Computed values

Q: What does HISS give for monoclinic FeCo3Pt (P2_1/m, No. 11)?
A: The computed band gap is 0.0 eV.

Q: What does B3PW91 give for Si2GeSn (Pmm2) (+3% biaxial strain in the (001) plane)?
A: The computed band gap is 1.0 eV.

Experimentally, unstrained Cu2ZnGeS4 (orthorhombic, Pmn21) has a band gap of 2.1 eV.
Task: estimate the r2SCAN result for orthorhombic Cu2ZnGeS4 (Ama2, No. 40) ((100) in-plane biaxial strain of +0.75%).
Answer: computed band gap 0.0 eV

Task: estimate the HSE06 result for Hf5Bi4 (I4/m).
Answer: computed band gap 0.0 eV